- Cu2 Mg1 S2 Se2 Si1 in C2, point defect P_S, 1 out of 8: r²SCAN lattice constant a 11.92 Å, lattice constant b 5.521 Å, lattice constant c 5.532 Å, mean distance from the doped site to its 4 nearest neighbours 2.278 Å, change in volume per atom 0.418 %
- wurtzite CdTe in P6_3mc, point defect Co_Cd, 1 out of 18: r²SCAN lattice constant a 4.607 Å, lattice constant c 7.562 Å, mean distance from the doped site to its 4 nearest neighbours 2.627 Å, change in volume per atom -1.503 %
- Cu2 Sb4 Sr3 Zn2 in P-3m1: r²SCAN lattice constant a 4.517 Å, lattice constant c 16.55 Å
- Nb3Mo13 in Amm2, Re substituting for Mo (site 6 of 7), 1 in 26: r²SCAN lattice constant a 8.971 Å, lattice constant b 6.362 Å, lattice constant c 8.970 Å, mean distance from the doped site to its 8 nearest neighbours 2.742 Å, change in volume per atom -0.166 %
- Au1 Sb1 Se3 Sr1 in P2_1/m, point defect La_Sr, 1 out of 4: r²SCAN lattice constant a 8.353 Å, lattice constant b 4.060 Å, lattice constant c 9.665 Å, mean distance from the doped site to its 9 nearest neighbours 3.177 Å, change in volume per atom -1.318 %
- Al3 Co1 Ni1 in Imm2: GGA-PBEsol lattice constant a 2.776 Å, lattice constant b 3.651 Å, lattice constant c 12.77 Å, density 5.095 g/cm³, mean distance to the nearest neighbour 2.391 Å, shortest distance between two atoms 2.384 Å
- layered perovskite K2SrTa2O7, point defect F_O (site 1 of 3), 1 out of 14: r²SCAN lattice constant a 3.979 Å, lattice constant c 21.93 Å, mean distance from the doped site to its 2 nearest neighbours 2.261 Å, change in volume per atom 0.316 %
- Hf4 N1 O1 in P-1: r²SCAN lattice constant a 5.096 Å, lattice constant b 6.385 Å, lattice constant c 6.471 Å
- Ba2 Ir1 O6 Sc1 in Fm-3m, point defect C_O, 1 out of 18: r²SCAN lattice constant a 8.180 Å, mean distance from the doped site to its 2 nearest neighbours 2.053 Å, change in volume per atom 1.330 %
- As1 Cl5 Fr2 in I4mm: HSE lattice constant a 7.967 Å, lattice constant c 9.654 Å
- CuAu-type CuInS2, point defect Pd_In, 1 out of 8: r²SCAN lattice constant a 3.910 Å, lattice constant c 5.472 Å, mean distance from the doped site to its 4 nearest neighbours 2.395 Å, change in volume per atom -1.429 %
- C8 Mo1 Si7 in I-4m2: r²SCAN lattice constant a 6.258 Å, lattice constant c 8.848 Å